DFT results

[r2SCAN+U] Cs₂KMnO₄ (Cmc2₁) (remark: the magnetic order is undecided): net magnetization = 0.00 μB/atom
[HSE06] Li₄Mg₃GeAs₂ (P3m1): theoretical band-gap energy = 0.67 eV